Computed values

Calculations on grain-boundary Hf in bcc Mo, S3 (112)[1-10] symmetric tilt boundary (0.73 nm² per solute atom) with r2SCAN (remark: not checked against measurements) yield a free-surface segregation energy from a substitutional site in bulk Mo (negative if bound) (solute at its most stable site on either fracture surface) of -0.55 eV.